Within r2SCAN+D4, HfTe$_3$ in P2$_1$/m is found to have a V/N of 29.5 Å³/atom.
SnBaAs$_2$ in I4/mcm was studied in r2SCAN+rVV10, where its bulk modulus B equals 45 GPa.
the (100) antiperovskite SnCa$_3$O surface was studied in r2SCAN+rVV10 (remark: may be polar), where its surface energy σ equals 1.21 J m-2.
Within r2SCAN meta-GGA, the (110) InCa surface in Pm$\bar{3}$m is found to have a surface energy σ of 0.69 J m-2.
Within r2SCAN meta-GGA, interstitial O in W7Mo in Im-3m is found to have a binding energy for single-O insertion of -0.61 eV, an excess volume of the cell with one added O atom over the pristine cell of 9.2 Å^3 and a change in the cell's net magnetic moment due to a single oxygen interstitial of 0.00 μB.
The (201) surface of Cu3VTe2Se2 in Cmm2 was studied in r2SCAN meta-GGA (remark: may be polar), where its surface energy σ equals 0.54 J m-2.
Within r2SCAN+U, Mn$_2$ZnO$_4$ in I4$_1$/amd is found to have an E$_{form}$ of -1.97 eV per atom. As measured, it has a formation enthalpy of -1337 kJ/mol (hetaerolite, 298.15 K).
Within r2SCAN meta-GGA, the (31$\bar{2}$) AuPd$_4$B surface in C2/m is found to have an E$_{ad}$ (intact H$_2$S, r2SCAN) of -0.72 eV.
Zn$_3$Ca$_3$Te$_2$O$_{12}$ in Ia$\bar{3}$d was studied in r2SCAN, for its lowest face, where its surface energy equals 1.32 J m-2.
inverse spinel SnZn$_2$O$_4$ in Imma was studied in HSE06 hybrid DFT, where its calculated smallest direct band-gap energy E$_g$,dir equals 2.81 eV and its calculated band gap including spin-orbit coupling equals 2.81 eV.
the (210) NiMoB$_2$ surface in Pnma was studied in RPBE, where its RPBE molecular adsorption energy of N$_2$ equals -0.40 eV.
Within r2SCAN meta-GGA, orthorhombic Nb$_2$Ni$_4$O$_9$ in Pbcn is found to have a G of 75 GPa and a modulus of elasticity of 199 GPa.
SnIn$_4$Se$_8$ in R3m was studied in HSE06 hybrid DFT, where its calculated smallest direct band-gap energy E$_g$,dir equals 0.58 eV and its calculated band gap including spin-orbit coupling equals 0.40 eV.
the (120) W$_2$Na$_3$N$_5$ surface in I4$_1$ was studied in r2SCAN meta-GGA, where its surface energy σ equals 1.11 J m-2.
Within r2SCAN meta-GGA, a neutral Al vacancy in AlHf4N3 in P63/mmc (Al-rich) is found to have a defect formation energy of 3.02 eV.
GaZn$_3$Ca$_2$ in Cm was studied in RPBE (remark: relaxed again to a volume 8% larger than its try's), where its DFT-RPBE adsorption energy E$_{ads}$ of N equals -0.27 eV.
Within r2SCAN meta-GGA, the (100) Ir$_4$Cu$_3$O$_{12}$ surface in Im$\bar{3}$ is found to have a surface energy σ of 1.36 J m-2.
Within HSE06 hybrid DFT, Ba2Cd(BO3)2 in C2/m is found to have an E$_{form}$ of -2.55 eV per atom.
Within HSEsol, SnCd$_7$Mg$_8$Te$_8$Se$_8$ in P1 is found to have a calculated band gap including spin-orbit coupling of 1.35 eV, a mass per unit volume of 4.71 g cm⁻³ and an E$_{compound}$ − E$_{competing}$ phases of 103 meV/atom.
Within r2SCAN+rVV10, CrSiSe$_3$ in R$\bar{3}$ is found to have a V/N of 22.0 Å³/atom.
Within r2SCAN meta-GGA, SrGd2O4 in Pnma is found to have an E$_{form}$ of -3.51 eV per atom.
Within r2SCAN+rVV10, orthorhombic TiK2O3 in No. 63 is found to have an E$_{form}$ of -2.70 eV per atom. In experiments on it, the formation enthalpy is -1610 kJ/mol.
Within r2SCAN+rVV10, ordered ZnTe$_{0.2}$Se$_{0.8}$ in I$\bar{4}$m2 is found to have a V/N of 23.5 Å³/atom.
Within r2SCAN meta-GGA, CuZr$_{63}$ in Im$\bar{3}$m is found to have a mass per unit volume of 6.55 g cm⁻³, an E$_{compound}$ − E$_{competing}$ phases of 105 meV/atom, an E$_{coh}$ per atom of 5.56 eV per atom and a Fermi-level density of states of 1.42 per eV per atom.
Within r2SCAN+rVV10, Ga$_4$LiNa$_3$Se$_6$ in C2/m is found to have a mass per unit volume of 4.24 g cm⁻³, an E$_{compound}$ − E$_{competing}$ phases of 24 meV/atom and an E$_{coh}$ per atom of 3.36 eV per atom.
Bi$_3$TlO$_4$Cl$_2$ in P4/mmm was studied in r2SCAN+rVV10, where its V/N equals 19.3 Å³/atom.
Al$_2$Zn$_2$O$_5$ in R3m was studied in r2SCAN, without spin-orbit coupling, averaged at 300 K, over all directions, where its ⟨m$_h$*⟩ equals 3.02 m_e.
Within r2SCAN meta-GGA, the (21-30) surface of alpha-Zr in P63/mmc is found to have an electron work function of 3.30 eV. In the lab, Zr (P63/mmc) shows a work function of 4 eV.
Bi$_2$Sc$_3$P in P$\bar{3}$m1 was studied in r2SCAN meta-GGA, where its magnetization M equals 0.00 μB/atom.
Within HSE06 hybrid DFT, chalcopyrite CdSiAs$_2$ is found to have a calculated smallest direct band-gap energy E$_g$,dir of 1.44 eV and a calculated band gap including spin-orbit coupling of 1.39 eV. Experimentally, it has a band gap of 1.6 eV (chalcopyrite, 298 K) and a band gap of 1.55 eV (chalcopyrite, at Γ).
Within r2SCAN+rVV10, SnPd$_5$Se$_2$ in I4/mmm is found to have a V/N of 18.0 Å³/atom.
Within r2SCAN+rVV10, Bi2Ge2Se5 in P-3m1 (orbitals: Bi Ge Se) is found to have a calculated ΔE (lowest direct gap − fundamental gap, free-standing 1L) of 0.07 eV, an isolated-layer ionization energy IE (work function if metallic) of 5.62 eV, a vacuum potential step across an isolated monolayer of 0.00 eV, a calculated E$_g$(monolayer) − E$_g$(bulk) of 0.25 eV and a total magnetic moment per area of an isolated single layer of 0 μB per nm².